formula & symmetry & case & theory & remark & result \\
\hline
monoclinic hafnium(IV) oxide & - & interstitial Au (Au$_{\mathrm{i}}$), net spin 0 μB at charge +1 and 1 μB at charge 0 & DD-r2SCAN & one charge is never the lowest (negative U); the host also self-traps holes; such values missed their lab check & vertical emission energy if radiative (hole capture at charge 0) 3.32 eV; vertical photoionization energy (hole release from charge +1) 5.79 eV \\
alpha-aluminum(III) oxide & R-3c & O interstitial (O$_{\mathrm{i}}$), net spin 1 μB at charge -1 and 0 μB at charge -2 & DD-r2SCAN & one charge is never the lowest (negative U); such values missed their lab check & vertical emission energy if radiative (electron capture at charge -1) 2.07 eV; vertical photoionization energy (electron release from charge -2) 8.35 eV; vertical emission energy if radiative (hole capture at charge -2) 1.80 eV; vertical photoionization energy (hole release from charge -1) 8.08 eV \\